Simulation summary

With r2SCAN+SOC, we obtain for a neutral Sc-on-Hf antisite defect (Sc(Hf)) (site 2 of 3) in ScHf₅N₆ [C2/m, monoclinic] (36-atom supercell, referenced to the pure elements) (remark: doubtful: it includes the strain energy of another functional's geometry) a formation energy of -1.04 eV. Calculations on a neutral As vacancy in AsOF [P21] (36-atom cell, from the pure elements) with HSE06+D3(BJ) (remark: doubtful: it includes the strain energy of another functional's geometry) yield a formation energy of 5.96 eV. Calculations on a neutral Se vacancy defect (v(Se)) (site 3 of 3) in a sheet of Zr₂Se₃Te (24-atom supercell, referenced to the pure elements) with DFT (LDA) (remark: doubtful: it includes the strain energy of another functional's geometry) yield a formation energy of 2.53 eV. With r2SCAN+D3(BJ)-ATM, we obtain for a neutral Al vacancy defect (v(Al)) (next to 3 Al, 8 Cu and 1 Ga) in Cu₇GaAl₄ [P1̄, triclinic] (24-atom supercell, referenced to the pure elements) (remark: doubtful) a formation energy of 1.15 eV. Calculations on a neutral Al vacancy defect (v(Al)) (site 5 of 6) in ScGaAl₆N₈ [Pm, monoclinic] (32-atom supercell, referenced to the pure elements) with DFT-HSE06 yield a formation energy of 9.57 eV. Calculations on a neutral Fe-on-Pd antisite defect (Fe(Pd)) in NbFe₄Pd [F4̄3m, cubic] (24-atom supercell, referenced to the pure elements) with SevenNet-0 (machine-learned potential) yield a formation energy of -0.30 eV. With DFT (LDA), we obtain for a neutral Te vacancy (site 3 of 4) in a sheet of ReTe2 (36-atom cell, Te-rich) (remark: doubtful: it includes the strain energy of another functional's geometry) a formation energy of 2.82 eV. With DFT-PBEsol, we obtain for a neutral Te-on-Sn antisite defect (Te(Sn)) in La₄SnPTe₂ [P2/m, monoclinic] (32-atom supercell, referenced to the pure elements) a formation energy of -1.88 eV. Calculations on a neutral Pt vacancy defect (v(Pt)) in SrZr₂Pt₂ [I4/mmm, tetragonal] (25-atom supercell, referenced to the pure elements) with OFR2 (remark: doubtful: it includes the strain energy of another functional's geometry) yield a formation energy of 4.76 eV. With PET-OMat-S (machine-learned potential), we obtain for a neutral Pt-on-Au antisite (site 2 of 2) in PtAu2Zn [I-4m2] (32-atom cell, from the pure elements) a formation energy of -0.04 eV. With DFT-PBEsol, we obtain for a neutral Pt-on-Ga antisite defect (Pt(Ga)) (site 1 of 3) in Y₂RuPt₃Ga₄ [P4̄m2, tetragonal] (30-atom supercell, referenced to the pure elements) a formation energy of 0.74 eV. Calculations on a neutral Ag vacancy in SrLa2Ag2Al7 [C2/m] (36-atom cell, from the pure elements) with vdW-DF2 (remark: doubtful: it includes the strain energy of another functional's geometry) yield a formation energy of 0.40 eV. With mBEEF, we obtain for a neutral Y vacancy defect (v(Y)) (4-fold site) in Y₃Al₂ [P4/mbm, tetragonal] (30-atom supercell, Al-rich conditions) (remark: doubtful: it includes the strain energy of another functional's geometry) a formation energy of 1.54 eV. With DFT-PBEsol, we obtain for a neutral Na vacancy defect (v(Na)) in β-sodium azide (32-atom supercell, N-rich conditions) a formation energy of 3.31 eV. With DFT-PBEsol, we obtain for a neutral Te vacancy defect (v(Te)) in SnGe₅Se₅Te [P3m1, trigonal] (48-atom supercell, referenced to the pure elements) a formation energy of 2.15 eV. Calculations on a neutral Ga vacancy defect (v(Ga)) (site 1 of 3) in Ga₃AlP₃Sb [Pmm2, orthorhombic] (32-atom supercell, referenced to the pure elements) with MACE-MPA-0 (machine-learned potential) yield a formation energy of 1.59 eV. With r2SCAN+SOC, we obtain for a neutral Ta-on-Cu antisite defect (Ta(Cu)) in TaCuGe [Pnma, orthorhombic] (24-atom supercell, referenced to the pure elements) (remark: doubtful: it includes the strain energy of another functional's geometry) a formation energy of 0.95 eV. Calculations on a neutral N vacancy in HfZr3CN3 [Pm-3m] (32-atom cell, from the pure elements) with r2SCAN+rVV10 (remark: doubtful: it includes the strain energy of another functional's geometry) yield a formation energy of 4.07 eV. Calculations on a neutral P-on-Ge antisite defect (P(Ge)) in CaRh₂GeP [I4mm, tetragonal] (25-atom supercell, referenced to the pure elements) with DFT (LDA) (remark: doubtful: it includes the strain energy of another functional's geometry) yield a formation energy of -0.15 eV. With DFT-HSE06, we obtain for a neutral Ta vacancy defect (v(Ta)) (next to 5 Si, 6 Ta and 4 Ti) in Ti₅Ta₅Si₆ [Amm2, orthorhombic] (32-atom supercell, referenced to the pure elements) (remark: doubtful: it includes the strain energy of another functional's geometry) a formation energy of 3.45 eV. With DFT-HSE06, we obtain for a neutral Ir-on-vanadium antisite defect (Ir(V)) in VIr₂Co [P4/mmm, tetragonal] (32-atom supercell, referenced to the pure elements) (remark: doubtful: it includes the strain energy of another functional's geometry) a formation energy of 3.03 eV. Calculations on a neutral Ga-on-Pt antisite defect (Ga(Pt)) (site 1 of 4) in Ca₂Pt₇GaP₃ [I4̄m2, tetragonal] (26-atom supercell, referenced to the pure elements) with DFT-r2SCAN yield a formation energy of 0.93 eV. With SG4, we obtain for the neutral Se self-interstitial (Seᵢ) in Sr₃SeF₃ [R3̄, rhombohedral] (28-atom supercell, referenced to the pure elements) (remark: doubtful: it includes the strain energy of another functional's geometry) a formation energy of -4.42 eV. With N12, we obtain for a neutral In vacancy defect (v(In)) (site 2 of 3) in In₆AlSb₇ [I4̄m2, tetragonal] (28-atom supercell, referenced to the pure elements) (remark: doubtful: it includes the strain energy of another functional's geometry) a formation energy of 2.46 eV. With DFT-HSE06, we obtain for a neutral Ga vacancy (next to 2 As, 1 P and 1 Sb) in Ga6PAs4Sb [Pm] (24-atom cell, from the pure elements) (remark: doubtful: it includes the strain energy of another functional's geometry) a formation energy of 3.55 eV. With r2SCAN+D3(BJ), we obtain for a neutral Zr vacancy defect (v(Zr)) (14-fold site) in Zr₂In [P6₃/mmc, hexagonal] (36-atom supercell, Zr-rich conditions) (remark: doubtful: it includes the strain energy of another functional's geometry) a formation energy of 1.98 eV. With DFT-PBEsol, we obtain for a neutral Ar interstitial in YAlSi [I41md] (30-atom cell, from the pure elements) a formation energy of 5.81 eV. Calculations on a neutral C-on-Si antisite defect (C(Si)) (site 1 of 6) in GeSi₆C₆Sn [Cm, monoclinic] (28-atom supercell, referenced to the pure elements) with DFT-HSE06 (remark: doubtful: it includes the strain energy of another functional's geometry) yield a formation energy of 5.04 eV. With MS-B86bl, we obtain for a neutral Se-on-S antisite defect (Se(S)) (site 2 of 9) in Sn₈Ge₂S₉Se [P1, triclinic] (40-atom supercell, referenced to the pure elements) (remark: doubtful: it includes the strain energy of another functional's geometry) a formation energy of 0.02 eV. Calculations on a neutral Mo vacancy defect (v(Mo)) (site 2 of 2) in TaWMo₂N₄ [C2, monoclinic] (24-atom supercell, referenced to the pure elements) with optB88-vdW (remark: doubtful: it includes the strain energy of another functional's geometry) yield a formation energy of -1.29 eV. Calculations on a neutral Bi-on-Sb antisite defect (Bi(Sb)) in In₂SbBi [P4̄m2, tetragonal] (32-atom supercell, referenced to the pure elements) with optB88-vdW (remark: doubtful: it includes the strain energy of another functional's geometry) yield a formation energy of 0.35 eV. Calculations on a neutral In vacancy defect (v(In)) (site 6 of 6) in In₆P₃As₂Sb [P1, triclinic] (36-atom supercell, referenced to the pure elements) with WC (remark: doubtful: it includes the strain energy of another functional's geometry) yield a formation energy of 2.43 eV.